Calculated properties

Compound & Symmetry & Case & Method & Remark & Result \\
\hline
double perovskite Ba2ScTaO6 & Fm-3m & - & r2SCAN & - & isotropic shear modulus μ (Hill approximation) 102.9 GPa; polycrystalline Young's modulus (Hill) 255.3 GPa; elastic tensor component C11 304.5 GPa; elastic tensor component C12 93.51 GPa; elastic tensor component C44 101.2 GPa \\
CrMoNi8 & P4/m & - & HSE06 & - & lowest optical phonon frequency at Γ (imaginary shown as negative) 145.0 cm^-1 \\
In3AlAs2Sb2 & P3m1 & - & MACE-MPA-0+D3(BJ) (machine-learned potential) & - & elastic tensor component C44 15.36 GPa; νH 0.339; empirically estimated Vickers hardness 2.704 GPa; polycrystalline longitudinal sound velocity 3.719 km s⁻¹; transverse sound velocity vt of the polycrystalline aggregate 1.837 km s⁻¹; θD^el 197.8 K \\
Nb-Ru-Al compound Nb2Ru3Al & No. 65 & - & OFR2 & - & mean atomic volume 14.8 Å^3/atom \\
Nb-Rh-Cu compound NbRh2Cu & No. 225 & - & PBEsol & without LO-TO splitting & highest optical phonon frequency at Γ 214 cm^-1 \\
RbTlCuAuI4 & C2 & -1% uniaxial strain along [100] & HSE06 & - & mean atomic volume 42.5 Å^3/atom \\
Fe-Pt compound Fe5Pt & No. 65 & - & TM & - & near-Fermi-level density of states (DOS, window half-width ≈ 0.2 eV) 0.569 states/eV per atom; spin polarization near the Fermi level -44.31 %; maximum local spin moment 2.673 Bohr magnetons \\
YInAl2N4 (yttrium indium aluminum nitride) & No. 82 & - & LDA & doubtful & harmonic average of the effective mass of holes over crystal directions 1.329 mₑ \\
In3AlN4 (indium aluminum nitride) & No. 215 & +2% (001) biaxial strain & optB88-vdW & - & calculated bandgap 0.43 eV \\
CsNaLiAs & R3m & - & PET-OMAD-S+D3(BJ) (machine-learned potential) & - & lowest optical phonon frequency at Γ (imaginary shown as negative) 61.48 cm^-1 \\
Sc-Pt-Cu-In compound ScPtCuIn & No. 216 & - & MACE-MPA-0 (machine-learned potential) & without LO-TO splitting & highest optical phonon frequency at Γ 197 cm^-1 \\
Zn2In3AlO8 (zinc indium aluminum oxide) & No. 166 & - & PBEsol & without LO-TO splitting & highest optical phonon frequency at Γ 613 cm^-1 \\
Sr5MgN2Sb2 & I4/mmm & - & PBEsol & - & compression modulus 54 GPa \\
Ge2F2IBr & No. 9 & - & r2SCAN+rVV10 & - & mean atomic volume 23.8 Å^3/atom \\
CsRb3Sb2F10 & No. 38 & - & r2SCAN & doubtful & harmonic average of the effective mass of holes over crystal directions 6.209 mₑ \\
CsNaZnO2 & C2/c & - & optB88-vdW & - & effective mass of electrons 0.32 mₑ \\